Simulation summary

formula; system; method; remark; result; experiment
PtAl(100) (P213)/HfO2(001) (P42/nmc); -; r²SCAN+rVV10 with HSE06 band edges; this method failed a lab check: a barrier's change between two metals on one substrate; "barrier height Φ_Bn 1.60 eV; barrier height Φ_Bp 4.70 eV"; -
CoPt(101) (P4/mmm) covered by Ti(10-11) (P63/mmc); -; r²SCAN+rVV10; -; shortest interatomic distance across the interface 2.27 Å; -
Nb2O5(100) (C2/c) covered by BaZnF4(110) (Cmc21); -; r²SCAN+rVV10; -; "work per unit area to separate the interface into two free surfaces 1.03 J m⁻²; shortest interatomic distance across the interface 1.97 Å; interface dipole -0.86 eV"; -
4H-SiC–a-Si0.6Ta0.4O1.89N0.21 interface; -; r²SCAN with hybrid band edges; "a learned potential made the glass; this method failed a lab check: barrier for electrons"; E_c(Si0.6Ta0.4O1.89N0.21) - E_c(4H-SiC) 1.05 eV; -
SrZr0.25Ti0.75O3/LaAl0.25Ga0.75O3 heterojunction, coherently strained to (001)-oriented SrZr0.25Ti0.75O3; -; a dielectric-dependent hybrid + SOC; -; "E_v(SrZr0.25Ti0.75O3) - E_v(LaAl0.25Ga0.75O3) -0.037 eV; theoretical energy gap of SrZr0.25Ti0.75O3 3.673 eV; theoretical energy gap of LaAl0.25Ga0.75O3 5.806 eV"; -
Ni3Mo/a-ZrO2 stack; -; DFT (r2SCAN); "a learned potential made the glass; this method failed a lab check: effective work function on HfO₂"; Φ_m,eff 4.376 eV; -
VIr3/AlN(000-1) stack; -; DFT (r2SCAN); -; specific interfacial energy 2.55 J m⁻²; -
largely disordered PbY on amorphous Al2O3 with 2 O/nm² between them; -; DFT (r2SCAN); "a learned potential made the glass; this method failed its lab check"; Φ_m,eff 3.673 eV; -
VPd2/Si(111) stack; -; r²SCAN with HSE06 band edges; this method failed its lab check; "barrier height Φ_Bn 0.72 eV; barrier height Φ_Bp 0.40 eV"; -
LaZn4/ZnO(10-10) stack; -; r²SCAN with HSE06 band edges; this method failed its lab check; "barrier height Φ_Bn -0.45 eV; barrier height Φ_Bp 2.95 eV"; -
YF3(010) (Pnma) covered by ThTe(110) (Pm-3m); -; r²SCAN+rVV10; -; "shortest interatomic distance across the interface 2.25 Å; interface dipole 0.18 eV"; -
Re(0001)–B-type pentoxide-structured Ta2O5(110) interface; -; r²SCAN+rVV10; this method failed a lab check: a work of adhesion's change between two substrates; "reversible work per unit area to separate the interface into two free surfaces 1.50 J m⁻²; work of adhesion (capped at twice the metal surface energy) 1.50 J m⁻²; contact angle θ 122 °"; -
monolayer MoTe2 on VN(100); -; r²SCAN+rVV10; -; "unrelaxed W_sep 0.528 J m⁻²; interfacial spacing 3.225 Å; contact work function 3.786 eV; change in E_vac after adding the 2D layer 0.259 eV"; -
Ni3Si/GaN(10-10) stack; -; DFT (r2SCAN); -; specific interfacial energy 1.97 J m⁻²; -
Ti5Si3(0001)//Si0.5Ge0.5(111) interface, In on Ge/Si site; 1.88×10¹⁴ per cm²; hybrid DFT (HSE06); "another sort of site lies lower; the contact is strongly strained; an idealized interface; the same calculation in r2SCAN failed its lab check"; "energy for Si-site substitution in the Si0.5Ge0.5 interior with respect to the main interfacial site 1.55 eV; energy on the Ge site in the third Si0.5Ge0.5 atomic layer relative to the main interface site 0.80 eV; relative energy (Si site in the 2nd atomic layer of Si0.5Ge0.5 vs. main interface site) 0.00 eV; energy for Si-site substitution in the Ti5Si3 interior with respect to the main interfacial site 1.82 eV"; -
SrSi/AlN(10-10) stack; -; DFT (r2SCAN); -; specific interfacial energy 1.44 J m⁻²; -
SrMnO3(100) (Pm-3m) covered by YMg(100) (Pm-3m); -; r²SCAN+rVV10; -; "shortest interatomic distance across the interface 2.23 Å; interface dipole -2.93 eV"; -
CsPbBr3(100) (Pm-3m) covered by CoSi(100) (P213); -; r²SCAN+rVV10; this method failed a lab check: work of separation; work per unit area to separate the interface into two free surfaces 0.87 J m⁻²; -
F-43m GaP(110) on R-3 Y6WO12(01-12); -; r²SCAN+rVV10; -; "work per unit area to separate the interface into two free surfaces 1.27 J m⁻²; shortest interatomic distance across the interface 1.88 Å; interface dipole 2.38 eV"; -
InAlP (31.25% In)/GaAs heterojunction, coherently strained to (001)-oriented GaAs; -; HSE06 + SOC; -; "E_c(GaAs) - E_c(In0.3125Al0.6875P) 0.004 eV; E_v(In0.3125Al0.6875P) - E_v(GaAs) -0.786 eV; theoretical energy gap of In0.3125Al0.6875P 2.087 eV; theoretical energy gap of GaAs 1.304 eV"; -
Cu(001)–Ga2O3(100) (β-gallia type) interface; -; r²SCAN+rVV10 with HSE06 band edges; -; barrier height Φ_Bn 0.48 eV; Cu on Ga2O3 (β): Schottky barrier for electrons 1.32 eV (film, 1.6e+18 carriers per cm³, n-type, sputtered contact on PLD epilayer, ideality factor 1.03, I-V)
GaAs(110) (F-43m) covered by CoAl2O4(110) (Fd-3m); -; r²SCAN+rVV10; -; "work per unit area to separate the interface into two free surfaces 1.24 J m⁻²; shortest interatomic distance across the interface 1.92 Å; interface dipole -0.17 eV"; -
Cu2O(110) (Pn-3m) covered by CaCN2(01-12) (R-3m); -; r²SCAN+rVV10; -; "work per unit area to separate the interface into two free surfaces 1.09 J m⁻²; shortest interatomic distance across the interface 1.88 Å; interface dipole -0.83 eV"; -
Mo3Si on Si(001); -; r²SCAN with HSE06 band edges; this method failed its lab check; "barrier height Φ_Bn 0.55 eV; barrier height Φ_Bp 0.57 eV"; -